HSE06 predicts that the orthorhombic perovskite NaCoF3(100) surface (11.2 Å film) (remark: not the ground state) has a max. atomic spin moment m_s of 2.733 μ_B.
PBEsol gives the ordered Sn0.2Ge0.8S0.4Te0.6(11-20) surface [R3m, No. 160] (4.1 Å film) an electron affinity (EA) of 3.93 eV.
r2SCAN+D3(BJ) predicts that GaBNP [C2/m, No. 12] has an E_f of -0.37 eV atom⁻¹.
r2SCAN+SOC gives Ca4Pd2Au [R-3m, No. 166] a volume per atom of 25.2 Å3/atom.
PET-OMat-S (machine-learned potential) gives V_Ti^{×} in TiMnPd6 [P4/mmm, No. 123] (32-atom cell, from the pure elements) a defect formation energy of 3.91 eV.
MS-B86bl gives Ti2FeIn [P4/mmm] a density of states within about 0.2 eV of the Fermi energy of 0.912 states/eV per atom and a ⟨v_F⟩ of 2.140 10⁵ m/s.
MACE-MPA-0 (machine-learned potential) predicts that MgCd2Se2Te [Cmc21] has a volume per atom of 31.2 Å3/atom.
PET-OMat-S (machine-learned potential) predicts that the Cd3Se2Te(010) surface [Imm2, No. 44] (6.6 Å film) has a surface energy per unit area of 0.28 J/m².
r2SCAN gives the SrNi4Ga2(101) surface [I4/mcm, No. 140] (13.1 Å film) a density of states within about 0.2 eV of the Fermi energy of 0.739 states/eV per atom.
PET-OMAD-S (machine-learned potential) predicts that Ba3As2Sb [P-62m, No. 189] has an incompressibility of 31 GPa.
PBEsol gives Cs2La2SnPbF12 [P3, No. 143] a volume per atom of 17.0 Å3/atom.
r2SCAN predicts that the ordered PbS0.25Se0.25Te0.5(010) surface [C2/m, No. 12] (6.6 Å film) has a surface energy per unit area of 0.52 J/m².